TaMnIr2 [P4/mmm], spins up-up-down | r2SCAN+SOC | largest spin moment on one atom 3.079 μB | largest orbital moment on one atom, in size 0.040 μB
lanthanum gadolinium oxide [P2/c] | r²SCAN | largest spin moment on one atom 6.751 μB
InZnVF6 [P312], spins ferromagnetic | HSE | largest spin moment on one atom 1.906 μB
C12H10CuN12 [P-1], +0.75% biaxial strain in the (001) plane | rVV10 | largest spin moment on one atom 0.617 μB | energy relative to the unstrained cell 0.107 meV/atom | mean in-plane stress, positive in tension 0.160 GPa